DFT results

We ran SevenNet-0 (machine-learned potential) on monoclinic FeNi2Te4 [C2/m] (remark: without LO-TO splitting) and found that its highest-frequency Γ mode without LO–TO splitting is 176 1/cm.

We ran HISS+SOC on orthorhombic BaCdPt2In [F222] and found that its calculated bandgap energy is 0.00 eV.